DFT results

an O vacancy in amorphous InGaZnO4 of low density (5.53 g/cm³), 168-atom sample no. 3
functional: HSE06 (relaxed in HSE06) + transition-state theory with r2SCAN prefactors
remark: a learned potential made the glass; not checked against measurements; corrected for the glass's own relaxation
log10 of the defect's diffusivity in cm²/s (at 100 °C, Fermi level at the conduction band minimum, with trapping at charge 0): -18.8
log10 of the defect's diffusivity in cm²/s (at 200 °C, Fermi level at the conduction band minimum, with trapping at charge 0): -15.3
log10 of the defect's diffusivity in cm²/s (at 300 °C, Fermi level at the conduction band minimum, with trapping at charge 0): -12.9
log10 of the defect's diffusivity in cm²/s (at 400 °C, Fermi level at the conduction band minimum, with trapping at charge 0): -11.3